DFT results

According to vdW-DF-cx, Ge<sub>3</sub>C (P2<sub>1</sub>/m) has a density of states N(E) averaged over approximately E<sub>F</sub> ± 0.2 eV of 0.174 states/eV per atom.
At the PBEsol level, indium scandium nitride (In<sub>2</sub>Sc<sub>3</sub>N<sub>5</sub>) (R-3m) shows a volumetric mass density of 6.146 g/cm³, an average nearest-neighbor distance ⟨d<sub>NN</sub>⟩ of 2.262 angstrom, an a of 3.222 angstrom, a lattice parameter c of 39.18 angstrom and a ⟨d<sub>NN</sub>⟩ (In site, 6-fold coordination) of 2.307 angstrom.
According to MACE-MPA-0 (machine-learned potential), scandium indium nitride (ScInN<sub>2</sub>) (R-3m) (remark: without LO-TO splitting) has a highest optical phonon frequency at Γ of 495 cm-1.
At the GLLB-SC level, CdHgBe3Se5 (Imm2) shows a computed minimum direct band gap of 2.112 eV.